First-principles data

| Crystal | Space group | System | Functional | Result |
|---|---|---|---|---|
| rhombohedral GdCuO2 | R-3m | - | r2SCAN+U | calculated density 6.54 g/cm³; energy relative to competing phases 19 meV/atom |
| Ca2V3O8 | C2/m | - | r2SCAN+U with independent particles and r2SCAN+U's gap | spread in the absorption edge across light polarizations 0.33 eV; electronic contribution to the relative permittivity at the independent-particle level 5.43; abs. coeff. (589 nm) 3.71 per μm; theoretical maximum solar cell efficiency for a film 50 nm thick 6.4 % |
| monoclinic NiFeS4 | P2_1/c | - | DFT-r2SCAN | formation enthalpy -0.46 eV per atom |
| SrSnTeO6 | P312 | (0001) surface | DFT-r2SCAN | surface energy 0.90 J m⁻² |